Simulation summary

With HISS, we obtain for a regular Ge-Ge bond with 2 added H atoms near the GeO₂/Ge(001) interface, model 2 (d_int = 0.0 Å (in Ge, from interface #1)) (remark: one site in one model; shallow levels aren't counted; the passivant doesn't stay bonded at the defect; the defect moves or rebonds away from this site) a ground-state charge state in the p-type limit (E_F at the Ge VBM) of 2 e and a most stable charge state for a Fermi level at the Ge conduction-band edge of 0.00 e.
Calculations on H_i in the interfacial region of Al₂O₃ on Ge(001) (0.5 Å into the amorphous Al2O3 from interface 2, the lower (001) face of Ge against Al2O3, bonded to 1 O at charge +1, bonded to 1 O at charge -1) with HSE06 (remark: one site in one model; shallow levels aren't counted; the H stays a proton, with its electrons on the stack's own atoms) yield a ground-state charge state in the p-type limit (E_F at the Ge VBM) of 1 e and a most stable charge state for a Fermi level at the Ge conduction-band edge of -1 e.
With HISS, we obtain for a Ge vacancy near the interface of SiO2 on Ge(001) (7.7 Å into the Ge from interface 1, at a site bonded to 4 Ge) (remark: one site in one model; shallow levels aren't counted) a ground-state charge state in the p-type limit (E_F at the Ge VBM) of 0.00 e and a most stable charge state for a Fermi level at the Ge conduction-band edge of -3 e.